{"formula": "Mo", "sg": "#229", "case": "substitutional Al-Cl pair (both on Mo sites), 108-site supercell, pair separation 4.15 Å, lattice-site separation 4.46 Å, 2 common host neighbors", "xc": "r2SCAN", "remark": "this method missed its lab check on indium's pairs in Cu and Ag; may not be converged with the k-mesh", "binding energy of the complex (positive if association is favoured) [eV]": 0.027}
{"formula": "Ru", "sg": "P63/mmc", "case": "O-S pair (interstitial O and S on Ru's site), 96-site supercell, 4.13 Å apart, sharing 1 host neighbour, O beside 4 Ru", "xc": "r2SCAN", "remark": "not checked against measurements; the interaction reaches far, so further shells and periodic images may matter", "binding energy of the complex (positive if association is favoured) [eV]": 0.770}
{"formula": "Cu", "sg": "#225", "case": "substitutional Zn-F pair (both on Cu sites), supercell, N_sites = 108", "xc": "RPBE on rescaled r²SCAN geometries", "remark": "the same calculation in r2SCAN missed its lab check on indium's pairs in Cu and Ag", "E_b of the most stable configuration found (E_b > 0 for attraction) [eV]": 0.104}
{"formula": "Al", "sg": "Fm-3m", "case": "Ru-F pair (Ru on Al's site and F off-centre on a vacant Al site), 108-site supercell, 3.44 Å apart, on lattice sites 4.88 Å apart, sharing 2 host neighbours, F beside 3 Al", "xc": "RPBE on rescaled r²SCAN geometries", "remark": "the same calculation in r2SCAN missed its lab check on indium's pairs in Cu and Ag; may include binding to the vacancy beside F; may not be converged with the k-mesh", "binding energy of the complex (positive if association is favoured) [eV]": 0.076}
{"formula": "Rh", "sg": "#225", "case": "Ru_Rh-O_i pair, 4.20 Å pair in a 108-site cell, 1 host atom common to both first shells, O–Rh coordination number 4", "xc": "PBEsol on rescaled r²SCAN geometries", "remark": "not checked against measurements", "binding energy of the complex (positive if association is favoured) [eV]": 0.040}